ordered Ge<sub>0.25</sub>Si<sub>0.75</sub>O<sub>2</sub> (No. 65), -0.75% uniaxial strain along [010]
functional: GGA-PBE
maximum first-shell Si–neighbour separation r<sub>max</sub>: 1.854 Å
average transverse strain: 0.064 %

Zr<sub>2</sub>TiSiO<sub>8</sub> (No. 65), -3% uniaxial strain along [100]
functional: GGA-PBE
maximum first-shell Si–neighbour separation r<sub>max</sub>: 1.876 Å
average transverse strain: 0.700 %

ordered NiSi<sub>0.25</sub>Ge<sub>0.75</sub> (No. 6), -1.6% biaxial strain in the (100) plane
functional: GGA-PBEsol
maximum first-shell Si–neighbour separation r<sub>max</sub>: 2.406 Å
relative change in the (100) interplanar spacing: 2.070 %

ordered Sn<sub>0.25</sub>Si<sub>0.75</sub>O<sub>2</sub> (No. 25), +1% uniaxial strain along [001]
functional: GGA-PBE
maximum first-shell Si–neighbour separation r<sub>max</sub>: 1.936 Å
average transverse strain: -0.353 %

TiSi (No. 65), -1.5% biaxial strain in the (001) plane
functional: GGA-PBE
maximum first-shell Si–neighbour separation r<sub>max</sub>: 2.824 Å
relative change in the (001) interplanar spacing: 1.254 %

beta-NaFeO2-type MgSiN<sub>2</sub>, -3% biaxial strain in the (100) plane
functional: GGA-PBEsol
maximum first-shell Si–neighbour separation r<sub>max</sub>: 1.762 Å
relative change in the (100) interplanar spacing: 2.338 %

HfSnSi<sub>2</sub>O<sub>8</sub> (No. 3), -1% biaxial strain in the (010) plane
functional: GGA-PBE
maximum first-shell Si–neighbour separation r<sub>max</sub>: 1.886 Å
relative change in the (010) interplanar spacing: 0.965 %

C49-TiSi<sub>2</sub>
functional: DFT-LDA
maximum first-shell Si–neighbour separation r<sub>max</sub>: 3.087 Å